Computed values

InGa4AsSb4 [Cm], (010) surface, 6.5 Å film; HISS; calculated band gap 0.75 eV